NaF(100)/Zn3Mo2O9(10-2) junction by r2SCAN+rVV10 with HSE06 band edges => valence band offset ΔEv (positive if lower in Zn3Mo2O9) -1.20 eV, conduction band offset ΔEc (positive if lower in Zn3Mo2O9) 3.24 eV
film of FePt(001) on Sr2Sn(001) by r2SCAN+rVV10 with HSE06 band edges (remark: this method failed a lab check: a barrier's change between two metals on one substrate) => n-type Schottky barrier 0.470 eV, p-type Schottky barrier 0.0577 eV
Fm-3m Ag(111) on I4/mcm Ni2B(101) by r2SCAN+rVV10 => work per unit area to separate the interface into two free surfaces 2.84 J/m^2, smallest cross-interface atomic separation 2.37 Å, contact potential difference Φ(Ag) − Φ(Ni2B) -0.359 eV
GaP(100)/SiO2(001) (P41212) junction by r2SCAN+rVV10 with HSE06 band edges => valence band offset ΔEv (positive if lower in SiO2) 3.41 eV, conduction band offset ΔEc (positive if lower in SiO2) -1.94 eV
Ba2ZrO4(110) with a rhombohedral GeTe(11-20) overlayer, fit 2 by r2SCAN+rVV10 => work per unit area to separate the interface into two free surfaces 1.04 J/m^2, smallest cross-interface atomic separation 1.83 Å, dipole-induced potential shift at the interface 1.41 eV
film of WP2(010) on GaSb(100) by r2SCAN+rVV10 with HSE06 band edges (remark: this method failed a lab check: a barrier's change between two metals on one substrate) => n-type Schottky barrier 0.609 eV, p-type Schottky barrier 0.00496 eV
CuAlS2(110) with a BaZrO3(110) overlayer by r2SCAN+rVV10 => work per unit area to separate the interface into two free surfaces 1.31 J/m^2, smallest cross-interface atomic separation 1.74 Å, dipole-induced potential shift at the interface -1.74 eV
cubic ZnS(100)/Ba4Sb2O(001) junction by r2SCAN+rVV10 with HSE06 band edges => valence band offset ΔEv (positive if lower in Ba4Sb2O) -2.00 eV, conduction band offset ΔEc (positive if lower in Ba4Sb2O) 0.449 eV
a-Al2O3 with a Hf3Ga metal gate by r²SCAN (remark: a learned potential made the glass) => vacuum work function of the separated metal slab 3.62 eV, unrelaxed work of separation 2.74 J/m^2
BaO(110)–Au(111) interface by r2SCAN+rVV10 => separation between the metal and substrate slabs 2.77 Å
InSb(111)A with a Ti2AlN(0001) overlayer by r2SCAN+rVV10 (remark: this method failed a lab check: work of separation) => work per unit area to separate the interface into two free surfaces 3.05 J/m^2
LiBr(100) with a Cu(100) overlayer by r2SCAN+rVV10 => smallest cross-interface atomic separation 2.80 Å, dipole-induced potential shift at the interface 0.688 eV
tetragonal B4Fe4Pr(110) surface in P42/n, #86 by r²SCAN => surface energy 2.07 J/m^2
Mg2Ge(111)/tetragonal BaTiO3(210) junction by r2SCAN+rVV10 with HSE06 band edges => valence band offset ΔEv (positive if lower in BaTiO3) 3.26 eV, conduction band offset ΔEc (positive if lower in BaTiO3) 0.394 eV
film of CrSb(10-11) on TlBr(110), fit 2 by r2SCAN+rVV10 with HSE06 band edges (remark: this method failed a lab check: a barrier's change between two metals on one substrate) => n-type Schottky barrier 0.0950 eV, p-type Schottky barrier 1.76 eV
cubic C(111) with a TaNi2(110) overlayer by r2SCAN+rVV10 => smallest cross-interface atomic separation 2.09 Å
Pnma Ca2Ge(001) on R-3c Al2O3(01-12) by r2SCAN+rVV10 with HSE06 band edges => valence band offset ΔEv (positive if lower in Al2O3) 5.21 eV, conduction band offset ΔEc (positive if lower in Al2O3) -2.29 eV
Na2Te(110) with a Hf(10-10) overlayer, fit 3 by r2SCAN+rVV10 (remark: this method failed a lab check: work of separation) => work per unit area to separate the interface into two free surfaces 1.31 J/m^2
In0.4375Ga0.5625Sb/In0.875Al0.125Sb on In0.25Al0.75Sb(001) by HSE06 + SOC => conduction band offset ΔEc (positive if lower in In0.4375Ga0.5625Sb) 0.166 eV, valence band offset ΔEv (positive if lower in In0.875Al0.125Sb) -0.0599 eV, computed Eg(In0.4375Ga0.5625Sb) 0.256 eV, computed Eg(In0.875Al0.125Sb) 0.362 eV
ScAlN2(010) [wurtzite (10-10)] with a tetragonal BaTiO3(110) overlayer, fit 2 by r2SCAN+rVV10 => work per unit area to separate the interface into two free surfaces 1.51 J/m^2, smallest cross-interface atomic separation 2.23 Å, dipole-induced potential shift at the interface 0.0138 eV
film of LaTe(100) on YScO3(100) by r2SCAN+rVV10 with HSE06 band edges (remark: this method failed a lab check: a barrier's change between two metals on one substrate) => n-type Schottky barrier 1.90 eV, p-type Schottky barrier 4.40 eV
TmNiSb(110) with an Ag(111) overlayer by r2SCAN+rVV10 (remark: this method failed a lab check: work of separation) => work per unit area to separate the interface into two free surfaces 1.85 J/m^2
Cu3Au(111) with a CoAl(111) overlayer by r2SCAN+rVV10 => work per unit area to separate the interface into two free surfaces 3.40 J/m^2, smallest cross-interface atomic separation 2.31 Å, contact potential difference Φ(CoAl) − Φ(Cu3Au) -0.501 eV
I4/mmm MoSi2(001) on R3m MoS2(0001) by r2SCAN+rVV10 => smallest cross-interface atomic separation 2.62 Å, dipole-induced potential shift at the interface -0.333 eV